First-principles data

According to DFT (PBE), the (110) surface of CaV2O6 (C2/m) (3.5 Å film) has a surface energy of 0.33 J/m2.

At the MACE-MPA-0 (machine-learned potential) level, orthorhombic Pd1 Pt1 Si2 Ti2 (100) (#31) (thickness t = 7.6 Å) shows a surface energy of 2.12 J/m2.